DFT results

## second transition state in the aqueous cleavage of the Ge-O bond of Ge(OH)3-OSiH3 (a cluster model of SiGe's oxide) by H3PO4, 6 further explicit waters, etchant at 1 mol/L, associative path; at this point: H transfer
B3LYP-D4/C-PCM results
interatomic distance r(Ge-O) for the bond to the departing group: 1.975 Å
magnitude of the imaginary wavenumber: 546 cm⁻¹

## the fourth intermediate in the aqueous cleavage of the Ge-O bond of Ge(OH)F2-OSiH3 (a cluster model of SiGe's oxide) by OH⁻, 3 further explicit waters, etchant at 1 mol/L, associative path; at this point: adduct
B3LYP-D4/C-PCM results
interatomic distance r(Ge-O) for the bond to the departing group: 2.158 Å

## first intermediate in the aqueous cleavage of the Ge-O bond of Ge(OH)3-OSiH3 (a cluster model of SiGe's oxide) by H3PO4, 2 further explicit waters, etchant at 1 mol/L, associative path; at this point: adduct
B3LYP-D4/C-PCM results
interatomic distance r(Ge-O) for the bond to the departing group: 1.835 Å

## second intermediate in the aqueous cleavage of the Ge-O bond of Ge(OH)3-OSiH3 (a cluster model of SiGe's oxide) by H3PO4, 1 further explicit water, etchant at 1 mol/L, associative path; at this point: adduct
B3LYP-D4/C-PCM results
interatomic distance r(Ge-O) for the bond to the departing group: 2.055 Å